{"compound": "Si: silicon with 2 O and 1 Si added, structure 555e7c", "method": "r2SCAN", "relative energy (starting structure = 0) [eV]": -0.54}